Calculated properties

* tetragonal TaCu in P4/mmm, #123: DFT-PBEsol resistivity ρ at 300 K 13.5 μΩ-cm
* Ti4Ru3Al in P4/mmm: DFT-PBEsol resistivity ρ at 300 K 58.8 μΩ-cm
* rhombohedral AgCuAl4 in R-3m, #166, with the lattice vectors of RuCuAl4: DFT (r2SCAN) resistivity ρ at 300 K 5.6 μΩ-cm
* orthorhombic TiTaWMo in Cmm2, #35: DFT (r2SCAN) resistivity ρ at 300 K 20.5 μΩ-cm
* Ag3CuAu2Sn2 in Amm2, on the lattice of Ag3CuNi2Sn2: DFT-PBEsol resistivity ρ at 300 K 7.8 μΩ-cm
* tetragonal Ti4Zn in I4/mmm, #139: DFT (r2SCAN) resistivity ρ at 300 K 65.4 μΩ-cm
* orthorhombic W3Nb in Cmcm, #63: DFT (r2SCAN) resistivity ρ at 300 K 4.5 μΩ-cm
* rhombohedral Sr2NiCu in R3m, #160: DFT-PBEsol resistivity ρ at 300 K 12.1 μΩ-cm
* tetragonal Mg5Co in P4/mmm, #123: DFT-PBEsol resistivity ρ at 300 K 6.9 μΩ-cm
* rhombohedral PdGaO2 in R-3m, #166: DFT-PBEsol resistivity ρ at 300 K 4.5 μΩ-cm
* orthorhombic TiW3CN3 in Amm2, #38: DFT (r2SCAN) resistivity ρ at 300 K 27.4 μΩ-cm
* tetragonal Y4N3 in I4/mmm, #139: DFT-PBEsol resistivity ρ at 300 K 23.6 μΩ-cm
* CaPt2B2C in I4/mmm, on the lattice of SrPt2B2C: DFT (r2SCAN) resistivity ρ at 300 K 23.6 μΩ-cm
* rhombohedral CuAl4 in R-3m, #166, with the lattice vectors of AgAl4: DFT-PBEsol resistivity ρ at 300 K 7.7 μΩ-cm
* tetragonal AuAg2In in I4/mmm, #139: DFT (r2SCAN) resistivity ρ at 300 K 6.4 μΩ-cm
* HfZrAuAg in P4mm: DFT (r2SCAN) resistivity ρ at 300 K 17.7 μΩ-cm